Calculated properties

rock-salt NaF [Fm-3m], (001) surface, 4.5 Å film | r2SCAN+D3(BJ) | IP: 7.2 eV